DFT results

SiH3(NiPr2) adsorbed on dried amorphous SiO2, with strained, exposed Si and 1.4 free OH per nm², coverage 0.69 per nm², reacted: split into SiC6H16N (on O) and H (on Si), 1 Si-H bond opened | rev-vdW-DF2//r2SCAN+rVV10 (remark: the same calculation in r2SCAN+rVV10 missed its lab check; one small patch, and a learned potential made the glass; the surface is metastable, as it has a lower form; other products may be lower) | reactive adsorption energy from the gas (negative if exothermic) -3.05 eV
aqueous Hf-O scission with H2O2 as the etching species (no O-O cleavage, Hf(OH)2F-OHf(OH)3 cluster for HfO2), plus 3 explicit H2O, etchant conc. 1 M, route beginning with attachment of the incoming group to the metal | LC-ωPBE-D3(BJ)/SMD//B3LYP-D4 (remark: this method missed its lab check; no saddle was found, so a constrained structure stands in for it; includes the metal's uptake of water; the metal may hold too few waters; forms with a further bridge, which can be much lower, were left out) | Gibbs energy of the first transition state relative to the separated reactants (Hf-O forms, 25 °C) -47.2 kJ/mol
isolated system of one neutral silicon atom and one neutral chlorine atom, energetically most favorable electronic state identified | scalar-relativistic r2SCAN | highest occupied orbital energy (0.4 Å apart) -5.99 eV | highest occupied orbital energy (0.45 Å apart) -5.67 eV | highest occupied orbital energy (0.5 Å apart) -4.88 eV | highest occupied orbital energy (0.6 Å apart) -5.19 eV | highest occupied orbital energy (0.7 Å apart) -3.54 eV | highest occupied orbital energy (0.8 Å apart) -2.26 eV
CH2C(ads) → CHC(ads) + H(ads) on Si-terminated tetragonal WSi2(112) | rev-vdW-DF2 | C-H distance in the transition state (breaking bond) 1.44 Å | magnitude of the transition state's imaginary frequency (rigid slab) 633 cm-1 | net Bader charge on the adsorbate in the transition state -2.26 e | zero-point correction to the forward barrier -0.15 eV
hydroxylated α-Al2O3(0001), with 15.3 bridging OH per nm², reaction O-H* + HfBr4 → O-HfBr3* + HBr (first ligand exchange), 1.37 nm² cell | ωB97M-V//r2SCAN+rVV10 (remark: r2SCAN+rVV10 missed its lab check on barriers; a lower path may exist) | activation barrier (from the adsorbed state) 1.73 eV | transition-state energy (relative to the separated reactants) -1.23 eV | reverse barrier (from the adsorbed products) 0.99 eV
gas-phase reaction Hf(MeCp)2(CH3)2 + HOSiH2OSiH2OH → Hf(OSiH2OSiH2OH)(MeCp)2(CH3) + CH4, second reactant: a molecular model of a pair of neighbouring silanols; surface modeled: silica | ωB97M-V//ωB97X-D3(BJ) (remark: not checked against measurements) | reaction enthalpy at 298 K -209.9 kJ/mol | Gibbs energy of reaction at 100 °C and 1 bar -187.2 kJ/mol | Gibbs energy of reaction at 200 °C and 1 bar -179.8 kJ/mol | Gibbs energy of reaction at 300 °C and 1 bar -172.1 kJ/mol | Gibbs energy of reaction at 400 °C and 1 bar -164.0 kJ/mol
0.5 ML O(3-fold hollow)/Mo(110)-(2×1), N atom (in C3H3N2; bonded to 2 C, and to 2 Mo of the surface) of reacted imidazole (split into C3H3N2 (on Mo) and H (on Mo)), at a coverage of 0.89/nm² | r2SCAN+rVV10 (remark: other products may be lower) | shortest bond length N-C 1.36 Å | longest bond length N-C 1.39 Å | shortest bond length N-Mo (to the surface) 2.17 Å | longest bond length N-Mo (to the surface) 2.31 Å | height above the adsorbate-free surface's top heavy atom 0.7 Å
the gas-phase dissociative ionization e⁻ + GaH2(NH2) → GaH(NH2) + H⁺ + 2 e⁻ | B2GP-PLYP-D3(BJ)//ωB97X-D3(BJ) (remark: not checked against measurements) | thermochemical threshold energy at 0 K 16.99 eV
LaAlO3 crystallized in a perovskite lattice, (111) film at 0% biaxial strain, space group Imma, pseudocubic axes a ≤ b ≤ c, single domain at 0 K and fixed strain | DFT (LDA) (remark: not checked against measurements) | lowest principal static permittivity 24.1 | middle principal static permittivity 25.1 | highest principal static permittivity 27.2
atomic F adsorbed on bare rutile SnO2(110), coverage 0.78 per nm² | rev-vdW-DF2//r2SCAN+rVV10 (remark: not checked against measurements; the gap nearly closes, so it's sensitive to the cell and method; depends on the slab's thickness) | adsorption energy (negative if bound) -2.73 eV | adsorption energy (against half a free F2 molecule) -1.56 eV
amorphous In-Ga-Zn oxide (In:Ga:Zn = 1:2:1), In atom (bonded to 6 O at 2.07 to 2.33 Å), defect-free, quenched sample 1 | r2SCAN with semicore states (remark: such values missed their lab check, which had only other elements; a learned potential made the glass; the sign means little, as η is near 1) | quadrupole coupling C_Q of ¹¹⁵In 177 MHz
clean (0001) surface of ruthenium, surface Ru atom (bonded to H and 9 Ru, and to S of the adsorbate; 0.1 Å above the adsorbate-free surface's top heavy atom) beside reacted MeSH (split into CH3S (on Ru) and H (on Ru)), at a coverage of 0.99/nm² | PBEsol ΔSCF on r2SCAN+rVV10 geometries (remark: its lab check passed, but had no case like this; other products may be lower) | core-level Ru 3d5/2 binding energy (from the Fermi level, calibrated to one measured line) 279.78 eV | core-level Ru 3d5/2 binding-energy shift (relative to the substrate's own line) -0.21 eV
the aqueous half-reaction [Cu(C6H5O7)(H2O)3]⁻ + e⁻ ⇌ [Cu(C6H5O7)(H2O)]²⁻ + 2 H2O, ligand, in any protonation state: citrate | LC-ωPBE-D3(BJ)/SMD//B3LYP-D4 with no outer waters and a literature proton hydration energy (remark: the same calculation in ωB97M-V/SMD missed its lab check; the method's mean absolute error on like measurements is 0.44 V) | standard reduction potential vs SHE 0.14 V
gas-phase dissociative electron attachment e⁻ + ZnCl(StBu) → Zn(StBu) + Cl⁻ | B2GP-PLYP-D3(BJ)//ωB97X-D3(BJ) (remark: not checked against measurements) | thermochemical threshold energy at 0 K 0.93 eV
gas-phase ion-pair formation e⁻ + StBu → tBu⁺ + S⁻ + e⁻, parent molecule: tert-butanethiyl radical | r2SCAN-D4//ωB97X-D3(BJ) (remark: not checked against measurements) | thermochemical threshold energy at 0 K 7.46 eV
Al(CH3)Cl2* → AlCl2* + CH3* on Al/Ir-terminated IrAl(110) | r2SCAN+rVV10//rev-vdW-DF2 (remark: this method puts whole depositions too far uphill) | reaction energy (each species adsorbed separately) -0.20 eV